Calculated properties

| formula | symmetry | theory | result | experimental value |
|---|---|---|---|---|
| Au$_{2}$AgSn | P$\bar{6}$m2 | DFT (PBEsol) | elastic tensor component C$_{44}$ 28.26 GPa; directionally averaged bare plasma frequency 7.058 eV; ħω_p,ab 7.317 eV; ħω_p,c 6.509 eV; product of resistivity and electron mean free path, averaged over directions 9.500 10⁻¹⁶ Ω m²; in-plane ρ$_{0}$ × λ (⊥ c) 9.414 10⁻¹⁶ Ω m² | - |
| ZrTa$_{4}$C$_{5}$ | R$\bar{3}$m | PET-MAD-S 1.6 (machine-learned potential) | elastic tensor component C$_{44}$ 203.3 GPa; Poisson's ratio (Voigt–Reuss–Hill average) 0.250; v$_{L}$ (polycrystal) 5.932 km s⁻¹; transverse acoustic velocity v$_{T}$ in polycrystalline form 3.423 km s⁻¹; Debye temperature (elastic) 501.7 K | ZrTa4C5 (Fm-3m): Poisson's ratio 0.212 (298 K, about 89% dense) |
| cesium silver bismuth iodide | P4/mmm | PET-OMAD-S (machine-learned potential) | elastic tensor component C$_{44}$ 6.20 GPa; Poisson's ratio (Voigt–Reuss–Hill average) 0.299; v$_{L}$ (polycrystal) 2.425 km s⁻¹; transverse acoustic velocity v$_{T}$ in polycrystalline form 1.298 km s⁻¹; Debye temperature (elastic) 122.5 K | - |
| TiNbC2 | P4/mmm | SevenNet-0 (machine-learned potential) | elastic tensor component C$_{44}$ 100.4 GPa; Poisson's ratio (Voigt–Reuss–Hill average) 0.293; v$_{L}$ (polycrystal) 8.543 km s⁻¹; transverse acoustic velocity v$_{T}$ in polycrystalline form 4.623 km s⁻¹; Debye temperature (elastic) 693.1 K | - |